Simulation summary

| formula | space group | case | measured | theory | remark | result |
|---|---|---|---|---|---|---|
| Sr2PtGa3Al4 | P-4m2 | - | - | r²SCAN | - | elastic constant (C44) 14.4 GPa |
| ScV2O6 | Cm | - | - | GW (G0W0@r2SCAN) | - | calculated band gap 1.17 eV |
| Cs3BP2 | C2/c | T/K = 300 | - | r2SCAN+rVV10 | - | heat capacity weighted anharmonic linewidth percent of frequency 5.0 |
| Ti6NbIn | Pm-3 | - | - | r²SCAN | - | fastest magnon speed 15 km/s |
| Zr2Pd2Au | Cmcm | 197Au Mössbauer spectrum | - | r²SCAN | - | quadrupole splitting (Au) -1.14 mm/s; field gradient Vzz (Au) -10.7 ×10²¹ V/m²; field gradient's asymmetry (Au) 0.06 |
| Zn2InGaO5 | P63/mmc | holes | - | r2SCAN + spin-orbit coupling | - | Seebeck coefficient at 900 K (doping 1e+18 per cm³) 837 μV/K; Seebeck coefficient at 900 K (doping 1e+19 per cm³) 639 μV/K; Seebeck coefficient at 900 K (doping 1e+20 per cm³) 441 μV/K; Seebeck coefficient at 900 K (doping 1e+21 per cm³) 246 μV/K |
| Ce2IrPdGe4 | Amm2 | - | - | r²SCAN | - | field gradient Vzz (Ir) -4.82 ×10²¹ V/m²; field gradient's asymmetry (Ir) 0.65; quadrupole coupling size (Ir) 95.2 MHz; highest NQR line (Ir) 50.8 MHz; field gradient's asymmetry (Pd) 0.13 |
| Mg8Co | I4/mmm | - | - | r2SCAN + spin-orbit coupling | - | magnetic anisotropy constant 0.059 MJ/m³; magnetic anisotropy energy 0.068 meV per magnetic atom |
| BaFeGe3 | I4mm | - | - | r2SCAN + spin-orbit coupling | - | orbital moments (spins along a, Fe) 0.085 μB |
| RbIrO4 | C2/c | - | - | r²SCAN | - | quadrupole coupling size (Ir) 108 MHz; highest NQR line (Ir) 56.0 MHz |
| Ca2HgF6 | Immm | - | - | r²SCAN | - | field gradient Vzz (Hg) 0.97 ×10²¹ V/m²; field gradient's asymmetry (Hg) 0.47 |
| GeSi | P-6m2 | - | - | r²SCAN | signs depend on the cell's orientation | electrons' part of the Pockels coefficient (r22) 0.04 pm/V |
| Y12Co6Zn | Im-3 | - | - | r²SCAN | - | mean spins by Hirshfeld partitioning (Co) 0.86 μB |
| FeNiAl2 | P4/mmm | - | - | r²SCAN | - | Curie Weiss temperature 916 K |
| Sr3Cu2Sc2O5S2 | I4/mmm | r²SCAN-relaxed geometry | band gap 3.14 eV (undoped) | G0W0@PBE | - | calculated least direct gap 3.20 eV |
| monoclinic Al2O3(100)/cubic C(100) heterointerface | - | - | C on Al2O3: Schottky barrier for electrons 3.3 eV (graphene contact); the interface of C with Al2O3 (amorphous): valence band offset 3.28 eV (C's edge is the higher, ALD film on H-terminated polycrystalline diamond, XPS) | r2SCAN+rVV10 with HSE06 band edges | - | valence offset (film less substrate) -1.57 eV; conduction offset (film less substrate) -0.23 eV |